amorphous 2:2:1 indium-gallium-zinc oxide, In atom (bonded to 6 O; 2.64 Å from the defect) at interstitial H (charge +1; as a hydroxyl; nearest metals In at 2.3 Å, In at 2.6 Å, In at 2.7 Å, In at 2.7 Å and Ga at 3.0 Å); LAK on r²SCAN geometries (remark: such values missed their lab check, which had only other elements; a learned potential made the glass; includes a lasting rearrangement of the glass); ¹¹⁵In NQCC (C_Q) -161 MHz
corundum (Al2O3), P-for-Al substitution, q = +2, defect density 1×10²⁰ cm⁻³, RTA at 300 K, without phonon-carrier scattering; HSE06 (partly with r²SCAN force constants) + T-matrix and Boltzmann transport (remark: the same calculation in r2SCAN missed its lab check on dopants that give free carriers; the defect's scattering is probably a little low); frequency below which phonons contribute 50% of κL 4.5 THz; phonon MFP at 50% thermal conductivity accumulation 61 nm
low-density amorphous InGaZnO4 (4.75 g/cm³), O atom (bonded to 1 Ga and 2 Zn; 3.85 Å from the defect) at an O vacancy (charge +2; the missing O was bonded to 1 Ga and 2 Zn; nearest metals Ga at 2.5 Å, Zn at 2.8 Å, Zn at 2.9 Å, In at 3.0 Å and Ga at 3.7 Å); HSE06 on r²SCAN geometries (remark: such values missed their lab check; a learned potential made the glass); ¹⁷O quadrupole coupling constant (C_Q) 4.62 MHz
methylated amorphous SiO2 as a model for SiOCH, with 2.8 Si–CH3 nm⁻² and 1.4 OH nm⁻², reaction O-[C3H9Si]* + MoO2Cl2 → O-MoOCl2(O[C3H9Si])* at a full inhibitor layer of (dimethylamino)trimethylsilane (bound by SiMe3(NMe2) + H* → SiC3H9* + C2H7N; 0.7 per nm²), 1.45 nm² supercell; optB88-vdW//r²SCAN+rVV10 (remark: not checked against measurements; one patch of a glass that a learned potential made; the slab may have a lower form); apparent activation energy relative to the separated reactants 0.87 eV; activation barrier from the adsorbed state 1.50 eV; reaction energy from the separated reactants to the adsorbed products -0.70 eV
Cu (space group Fm-3m), Cl-N pair (Cl on Cu's site and interstitial N), 108-site supercell, 2.69 Å apart, sharing no host neighbours, N beside 5 Cu; RPBE on rescaled r²SCAN geometries (remark: not checked against measurements); binding energy of the complex (positive if association is favoured) 0.040 eV
wurtzite GaN(0001) sandwiched between short-circuited Hf(0001) electrodes, 8 cation planes thick, hcp Hf strained to fit the film, single domain, planes counted from the interface that the polarization points away from; r²SCAN+rVV10 (remark: not checked against measurements; an interface reacted); DOS at the Fermi level in cation layer 7 0.059 per eV per cation; DOS at the Fermi level in cation layer 8 0.18 per eV per cation
sinoite (Si2ON2), Ta-for-Si substitution; r²SCAN with HSE06 band edges (remark: this method missed its lab check on levels); zero-phonon line energy E_ZPL for capture of a hole by the defect with charge 0 3.86 eV; Franck–Condon shift for hole capture at charge 0 1.02 eV; average phonon energy for hole capture in charge state 0 96 meV; S (Huang–Rhys, lower bound) for h⁺ capture at q = 0 10.6; classical hole capture barrier (q = 0) 1.96 eV; free-to-bound emission linewidth at 300 K (hole capture in charge state 0) 0.76 eV
amorphous In-Zn-O with In:Zn = 2:1, In atom (bonded to 4 O; to 5 O without the defect; 2.13 Å from the defect) at an O vacancy (charge 0; the missing O was bonded to 3 In; nearest metals In at 1.4 Å, In at 2.1 Å, In at 2.4 Å, In at 3.3 Å and In at 3.3 Å); DFT (r2SCAN) (remark: not checked against measurements; a learned potential made the glass; with the core hole its sign may differ); initial-state ΔBE(In 1s) vs. the In mean in the defect-free film 0.39 eV; initial-state contribution to the In 1s binding energy shift, referenced to the same atom with no defect present 0.50 eV
amorphous In-Zn-O with In:Zn = 5:1, O atom (of a hydroxyl; neighbours In at 2.19 Å (which has 6 O), Zn at 2.24 Å (4 O), In at 2.27 Å (6 O); H at 0.991 Å; 0.99 Å from the defect) at interstitial H (charge -1; as a hydroxyl; nearest metals Zn at 2.1 Å, In at 2.5 Å, In at 2.5 Å, In at 2.6 Å and In at 3.2 Å); HSE06 ΔSCF on r²SCAN geometries (remark: a learned potential made the glass; it may ionize in a larger cell; metals trap two of the electrons, and in HSE06 such forms are almost never as stable as charge +1; without the cell's charged background, about 0.2 eV higher per unit of positive charge); core-electron binding energy shift ΔCEBE of O 1s from the O mean in the defect-free film 1.49 eV
bare Ir(111), Hf atom (bonded to 4 Cl, and to 2 Ir of the surface) of intact adsorbed HfCl4, coverage 0.98 per nm²; r²SCAN+rVV10; Hf-Cl bond length (min) 2.33 Å; largest bonded Hf–Cl distance 2.51 Å; closest Hf–Ir contact distance to the surface 2.54 Å; longest Hf–Ir(surf) bond length 3.02 Å; height relative to the topmost heavy atom of the surface before adsorption 2.4 Å
zinc blende Al0.67Sc0.33N with Gd on 12.5% of the cation sites, stress-free, one quasi-random Al26Sc16Gd6N48 cell; r²SCAN+rVV10; mean qB(Al) 2.48 e; mean qB(Sc) 1.86 e; mean qB(Gd) 1.83 e; mean qB(N) -2.19 e
[Ru(NH2OH)(H2O)5]³⁺ dissolved in water, octahedral, doublet, ligand bound by 1 amine N, protonated at O on N; ligand, in any protonation state: hydroxylamine; ωB97M-V/SMD//B3LYP-D4 with 12 explicit outer waters; total charge on the outer waters from IAO population analysis 0.91 e